| crystal | symmetry | case | functional | remark | result | measured |
|---|---|---|---|---|---|---|
| trigonal CsGeSbBr₆ | P312 | - | HSE | - | calculated smallest valence-to-conduction band gap at the same k-point 3.523 eV; VRH shear modulus G 3.75 GPa; Hill-averaged Young's modulus 10.07 GPa; elastic constant C11 19.59 GPa; elastic constant C12 11.83 GPa; elastic constant C13 7.40 GPa | - |
| monoclinic KBrCl₆ | C2/m | under +4.5% shear between [100] and [010] | TASK | - | calculated smallest valence-to-conduction band gap at the same k-point 2.573 eV | - |
| rhombohedral AlInS₃ | R3m | - | HSE06+D3 | doubtful: two programs disagree under rev-vdW-DF2 | calculated smallest valence-to-conduction band gap at the same k-point 2.845 eV | - |
| Rn | Fm-3m | started as R-3m | r2SCAN+D3(BJ) | - | calculated smallest valence-to-conduction band gap at the same k-point 5.523 eV | - |
| orthorhombic GaBPAs | Pmm2 | - | HSE | - | calculated smallest valence-to-conduction band gap at the same k-point 1.119 eV | - |
| Ca2BO3F | R-3c | - | AM05 | - | calculated smallest valence-to-conduction band gap at the same k-point 4.183 eV | - |
| triclinic C₆H₄F₄Br₂P₂ | P1̄ | under 4.5 GPa | rev-vdW-DF2 | - | calculated smallest valence-to-conduction band gap at the same k-point 2.839 eV | - |
| spinel trigermanium tetranitride | - | under biaxial strain of -2.4% in the (110) plane, other dimensions fixed | mBJ | - | calculated smallest valence-to-conduction band gap at the same k-point 3.665 eV | - |
| tetragonal Sr₂Ca₂Bi₂Se | I4/mmm | under 2 GPa | r²SCAN | - | calculated smallest valence-to-conduction band gap at the same k-point 1.081 eV | - |
| trigonal Sr₂SnTe₃ | P3̄m1 | cell parameters taken from Ca₂SnTe₃ | HSE | - | calculated smallest valence-to-conduction band gap at the same k-point 1.776 eV; VRH shear modulus G 26.70 GPa; Hill-averaged Young's modulus 68.88 GPa; elastic constant C11 87.77 GPa; elastic constant C12 28.25 GPa; elastic constant C13 45.96 GPa | - |
| monoclinic C₄H₁₀F₄PbS₂ | P2₁/c | - | SCAN0 | - | calculated smallest valence-to-conduction band gap at the same k-point 4.748 eV | - |
| cubic red copper oxide (Cu₂O) | Pn3̄m | under +6.75% shear between [110] and [001] | BLYP | - | calculated smallest valence-to-conduction band gap at the same k-point 0.587 eV | unstrained Cu2O (Pn-3m): band gap = 2.17 eV |
| C7H8O2S | P-1 | - | LDA | - | calculated smallest valence-to-conduction band gap at the same k-point 2.656 eV | - |
| triclinic C₆H₄F₈N₂O₆ | P1̄ | under 2 GPa | LMBJ | - | calculated smallest valence-to-conduction band gap at the same k-point 6.321 eV | - |
| rhombohedral Sn₂BiNbO₆ | R3 | uniaxial strain ∥ [112̄0]: +1.5% | evGW@r2SCAN | - | calculated smallest valence-to-conduction band gap at the same k-point 4.251 eV | - |
| monoclinic CsUO₃Br | P2₁/m | uniaxial strain ∥ [010]: +1% | HSE | - | calculated smallest valence-to-conduction band gap at the same k-point 3.583 eV | - |